Compound, Symmetry, System, Theory, Calculated direct band gap [eV]
Al1 Ga5 N6, R3, -0.8% biaxial strain parallel to (0001), HSE06@PBE, 3.619
Ge2 Hf1 O8 Zr1, I-4, uniaxial strain ε = +0.5% along [110], HSE06@PBE, 5.993